DFT results

According to DFT (PBEsol), MgO3V (R-3) (magnetic moments reversed on every other (10-10) plane) has a net moment of 0.00 μB per atom.